r2SCAN meta-GGA run on monoclinic HfO₂ (space group P2₁/c), substitutional lithium on the hafnium site (LiHf), net spin 0 μB at charge -1 and 1 μB at charge -2, in a metastable form at charge -2 (remark: one charge is never the lowest (negative U); the carrier changes its orbital on the way; one vibration describes it poorly; the host also self-traps holes; from an extrapolated curve; such barriers missed their lab check, and real ones can be far lower) finished: height of the crossing point above the initial-state minimum in the configuration coordinate diagram, hole capture at q = -2 = 0.53 eV, activation barrier for capture of a hole at charge -2, Marcus model = 0.32 eV